When the Ag<sub>6</sub>Cu (10-11) surface (R-3) (film thickness 14.2 Å) is calculated with MGGAC, the work function is 4.1 eV.

We ran WC on the Mg<sub>3</sub>N<sub>4</sub>SnSr (010) surface (Cm) (film thickness 5.2 Å) (remark: doubtful: it includes the strain energy of another functional's geometry) and found that its surface energy is 1.7 J/m2.

When the Co<sub>5</sub>Pd (110) surface (P4/mmm) (film thickness 7.2 Å) is calculated with AM05, the density of states within about 0.2 eV of the Fermi level is 1.227 states/eV per atom and the largest spin moment on one atom is 1.922 μB.

We ran DFT-r2SCAN on Ca<sub>2</sub>InMg<sub>3</sub>Zn<sub>8</sub> (P-4m2) and found that its density is 4.967 g/cm³, its mean distance to the nearest neighbour is 2.679 Å, its lattice constant a is 6.875 Å, its lattice constant c is 5.595 Å, its mean distance from Mg to its 10 nearest neighbours is 2.837 Å and its mean distance from In to its 10 nearest neighbours is 2.940 Å.

We ran DFT-HSE06 on substitutional ruthenium (RuGe) in hexagonal-diamond germanium (1 of 48 replaced) and found that its calculated widest gap near the Fermi level is 0.951 eV and its calculated gap between filled and empty levels is 0.951 eV.

When a tin-on-carbon substitution (SnC) (site 6 of 8) in C<sub>8</sub>Si<sub>5</sub>W<sub>3</sub> (Pm) (1 of 16 replaced) is calculated with DFT-r2SCAN (remark: doubtful: the cells may differ in a second way, such as a distortion that only some of them made, so their differences needn't come from the stated change), the density of states within about 0.4 eV of the Fermi level is 0.274 states/eV per atom.

We ran MACE-MPA-0 (machine-learned potential) on a neutral P vacancy in AgHgPS4 (Pc) (28-atom cell, from the pure elements) and found that its formation energy is 2.2 eV.

When the Mn<sub>3</sub>Ni (0001) surface (P6<sub>3</sub>/mmc) (film thickness 7.8 Å) is calculated with DFT-PBEsol, the density of states within about 0.2 eV of the Fermi level is 0.932 states/eV per atom.

When a neutral vanadium antisite on the hafnium site in Ga<sub>2</sub>HfN<sub>2</sub>V<sub>3</sub> (P3m1) (32-atom supercell) is calculated with LAK, the density of states within about 0.4 eV of the Fermi level is 0.657 states/eV per atom.

We ran DFT-r2SCAN on an indium-on-palladium substitution (InPd) in L11 AgPd (R-3m) (1 of 16 replaced) (remark: doubtful) and found that its density of states within about 0.4 eV of the Fermi level is 0.415 states/eV per atom.

When the (010) surface of TiBi2 (Fddd) (7.6 Å film) is calculated with DFT-r2SCAN, the work function is 4.1 eV.

When the (10-10) surface of YNi2Ga (P63/mmc) (10.6 Å film) is calculated with DFT-HSE06 (remark: doubtful), the density of states within about 0.2 eV of the Fermi level is 0.564 states/eV per atom.